Simulation summary

## monoclinic As$_{2}$Se$_{3}$, molybdenum-on-arsenic substitution (MoAs), 4e position, CN = 3 (Se), average neighbour distance 2.43 Å
r²SCAN+rVV10 with HSE06 band edges results
remark: a lower state may be missing; a charge may not be stable
maximum stable charge state, q$_{max}$: 2 e
minimum stable charge q$_{min}$: -2 e

## the aqueous cleavage of the Si-O bond of Si(OH)F2-OSiH3 (a cluster model of SiO2) by HF with H3PO4, 3 further explicit waters, etchant at 1 mol/L, its parts already together, associative path
ωB97M-V/C-PCM//B3LYP-D4 results
remark: this method missed its lab check; in ωB97M-V/SMD it lies below a neighboring minimum, so is no barrier from that side
free energy of the hydrogen-transfer transition state TS2 with respect to the isolated reactants at 25 °C: 56.8 kJ mol⁻¹
Gibbs energy ΔG of the Si–O bond-breaking transition state TS3 at 25 °C referenced to infinitely separated reactants: 41.3 kJ mol⁻¹

## non-crystalline In–Ga–Zn oxide with [In]:[Ga]:[Zn] = 10:1:1, O atom (bonded to 2 In, 1 Ga and 1 Zn; 3.61 Å from the defect) at interstitial H (charge -1; as H on metal; nearest metals In at 1.9 Å, In at 2.0 Å, Ga at 2.8 Å, Ga at 3.0 Å and In at 3.1 Å)
r2SCAN meta-GGA results
remark: not checked against measurements; a learned potential made the glass; usually not the lowest form at this charge; without the cell's charged background, about 0.2 eV higher per unit of positive charge; with the core hole its sign may differ
ΔE$_{B}$(O 1s, initial state) with respect to the pristine-film O average: 0.78 eV
O 1s binding energy shift in the initial-state approximation, relative to the same atom without the defect: -0.06 eV

## CHCHC(ads) → CHC(ads) + CH(ads) on IrSi(011) with Si termination, axes b < a < c
RPBE//rev-vdW-DF2 results
remark: the barrier may be far too high, as the path may not begin at the reactant's lowest pose
transition-state energy relative to the adsorbed reactant: 1.90 eV

## W (space group Im$\bar{3}$m, no. 229), freestanding 0.48 nm (100) film, 3-layer slab
r2SCAN meta-GGA results
remark: magnetic here, unlike the bulk, perhaps spuriously; functionals differ widely on its moments
maximum magnetic moment per atomic site: 0.87 μB
minimum atomic magnetic moment m$_{min}$ (negative when opposite to the largest moment): -0.16 μB
net magnetic moment per 3-atom cell (sum of atomic moments): 1.58 μB

## hydroxylated m-ZrO$_{2}$($\bar{1}$11) slab carrying 4.5 bridging OH per nm², MoCl5 adsorbed on a full inhibitor layer of butanethiol (bound by BuSH + OH* → C4H9S* + H2O; 3.0 per nm²), in-plane cell area 1.33 nm²
transition-state theory on rev-vdW-DF2//r²SCAN+rVV10 results
remark: not checked against measurements; with estimated vibrations
activation energy for molecular desorption from the Arrhenius equation at 400 °C: 1.97 eV
log10(k$_{des}$/s⁻¹) for molecular desorption at 250 °C: -1.2
log10(k$_{des}$/s⁻¹) for molecular desorption at 400 °C: 3.0
log10(k$_{des}$/s⁻¹) for molecular desorption at 550 °C: 5.7

## O vacancy near the interface of orthorhombic Hf$_{0.5}$Zr$_{0.5}$O$_{2}$(100) on amorphous Al$_{2}$O$_{3}$, 0.0 Å into the amorphous Al2O3 from interface 1, total charge +1, reaction: H in the O vacancy → the vacancy + H on a nearby anion
HSE06 hybrid DFT results
remark: one path at one site in one model; not checked against measurements
forward activation energy: 2.68 eV

## low-density non-crystalline InGaZnO$_{4}$ (mass density 4.75 g/cm³), Ga atom (bonded to 4 O at 1.81 to 1.88 Å), quenched sample no. 2, free of defects
LAK on r²SCAN geometries results
remark: such values missed their lab check; a learned potential made the glass
⁷¹Ga quadrupolar coupling constant C_Q: -17.8 MHz

## wurtzite Al$_{0.67}$Sc$_{0.33}$N with substitutional Mg (2.08% of cations) and substitutional O (2.08% of anions), zero external stress, single Al$_{31}$Sc$_{16}$MgN$_{47}$O SQS cell, concerted ferroelectric switching via layered hexagonal geometry
r2SCAN meta-GGA results
remark: not checked against measurements
polarization switching barrier: 86.8 meV per formula unit
E$_{reversed}$ − E$_{initial}$ (dopants fixed in place): 4.8 meV per formula unit

## β-Si$_{3}$N$_{4}$, carbon-oxygen pair (CN–ON), charge 0, on the N site with 3 Si at 1.73 to 1.74 Å and the N site with 3 Si at 1.73 Å, atom: C with 3 Si at 1.71 to 1.76 Å, part of the defect
HSE06 ΔSCF on r²SCAN geometries results
remark: such values missed their lab check
C 1s binding energy minus that of carbon substituting for silicon in charge state 0: -8.30 eV

## regular Zn-O bond near the a-HfO$_{2}$/a-InGaZn$_{4}$O$_{7}$ interface, 0.2 Å into the amorphous HfO2 from interface 1, total charge 0, reaction: among the atoms of Zn-O + H2O, a step that breaks O-Hf and O-H and forms Ga-O, Zn-O, Zn-O, O-Hf and O-H
HISS results
remark: one path at one site in one model; an end point may not be fully relaxed; the products have a lower arrangement; not checked against measurements
ΔE$_{rxn}$: 0.53 eV

## the Mo vacancy on bcc Mo(111), ideal cut
r²SCAN + transition-state theory with r²SCAN vibrations results
remark: this method missed its lab check on pure metals' adatoms; this ideal face wouldn't be stable in equilibrium
base-10 logarithm of the defect diffusion coefficient (cm²/s) at 300 °C: -14.9
log10 of the surface mass-transport diffusion coefficient δD in cm³/s at 100 °C: -38.6
log10 of the surface mass-transport diffusion coefficient δD in cm³/s at 300 °C: -28.2
log10 of the surface mass-transport diffusion coefficient δD in cm³/s at 400 °C: -25.3